Simulation summary

Within r²SCAN, tetragonal CoPd₈Se₈ (space group P4̄, No. 81) is found to have a formation energy from the elements of -0.30 eV atom⁻¹.